PBEsol ΔSCF on r²SCAN+rVV10 geometries run on bare Ir(111), surface Ir atom (bonded to H and 9 Ir; level with the adsorbate-free surface's top heavy atom; one of 5 alike) beside reacted H2Se (split into Se (on Ir) and 2 × H (on Ir)), coverage 0.98 per nm² (remark: its lab check passed, but had no case like this; other products may be lower) finished: Ir 4f7/2 BE (vs. EF, one-point calibration to experiment) = 60.37 eV, Ir 4f7/2 binding energy shift relative to the substrate peak = -0.44 eV